compound; symmetry; theory; remark; E_form [eV per atom]
ruthenium tetraphosphide; C2221; DFT-r2SCAN; -; -0.49
Co2RuW2Si4; P3m1; DFT-PBEsol; -; -0.29
Y4GeAsSe2; P2/m; PET-OMat-S (machine-learned potential); -; -1.60
MoAg; R-3m; RPA@PBEsol; doubtful: it includes the strain energy of another functional's geometry; 0.50
SnBa; P63/mmc; DFT (LDA); doubtful: it includes the strain energy of another functional's geometry; -0.52
sodium hexafluorostannate; P-31m; DFT-PBEsol; -; -2.70
CoRhMnGe; F-43m; MACE-MPA-0 (machine-learned potential); -; -0.32
GaNiIrCd; F-43m; DFT-PBEsol; -; -0.10
Ir6WTa; P-6m2; BEEF-vdW; -; -0.51
Li2CoMn; P4/mmm; rVV10; -; 0.27
Rh3MnCa2; R-3m; SevenNet-0 (machine-learned potential); -; -0.37
ZrPbSc2O6; R3; RPA@r²SCAN; -; -3.21
Zr2Sc2O7; Fd-3m; SevenNet-l3i5 (machine-learned potential); -; -3.17
CuCaSbTe3; P21/m; DFT-HSE06; -; -0.65
OsS2I12; C2/m; vdW-DF-C09; doubtful: it includes the strain energy of another functional's geometry; -0.61
Re2V; Fd-3m; DFT-PBEsol; -; 0.23